Simulation summary

r²SCAN+rVV10 gives polar orthorhombic (Pca21) Hf0.5Zr0.5O2 with Al on 6.25% of the cation sites and F on 3.12% of the anion sites (no applied stress, one quasirandom Hf15Zr15Al2O62F2 supercell, single-domain homogeneous reversal, Pbcm-mediated, O crossing from one side of the cation planes to the other) (remark: this method missed its lab check; real films switch at far lower fields) an intrinsic E_c from the steepest slope of the path (forward) of 14.4 MV/cm and a backward intrinsic coercive field (maximum-slope estimate from the switching path) of 14.4 MV/cm. DD-r²SCAN predicts that a magnesium–hydrogen defect pair (Mg_Al–H_i) in AlN (total magnetization (μB): 0 for q = 0, 1 for q = -1, metastable minimum for q = -1) (remark: one charge is never the lowest (negative U); one vibration describes it poorly; other motions may carry the capture; from an extrapolated curve; such barriers missed their lab check, and real ones can be far lower) has a Marcus hole-capture barrier, q = -1 of 0.60 eV. r²SCAN+rVV10 gives the reaction C2H5* + H* → C2H6(g) (recombinative desorption) at two top atoms that face each other across a trough (In-C2H5 and N-H) on otherwise clean InN(10-10) (1.61 nm² cell) (remark: this method missed its lab check on barriers) an activation barrier from the start of the path of 1.60 eV and a reverse activation energy from the adsorbed products of 0.74 eV. LDA on r²SCAN+rVV10 geometries gives a short-circuited TiN(111)/Al0.67Sc0.33N(0001)/TiN(111) capacitor with a wurtzite film and Ti-terminated electrodes (8 cation planes thick, ordered alloy with zigzag chains of the rarer cation, rock-salt TiN strained to fit the film, single domain, with 1/3 F added for each outermost cation at its top interface, polarized away from the top interface) (remark: the same calculation in HSE06 missed its lab check; the electrode is strained by up to 5.6%; an interface reacted; a band edge is near the Fermi level in r2SCAN+rVV10, so carriers may spill into the film) an n-type Schottky barrier with polarisation pointing away from the interface of 0.07 eV, an electron barrier Φ_e at the interface with positive bound polarization charge of 1.47 eV, a φ_Bp at the interface where P points from the electrode into the film of 2.69 eV and a hole Schottky barrier height with polarization pointing toward the interface of 1.29 eV.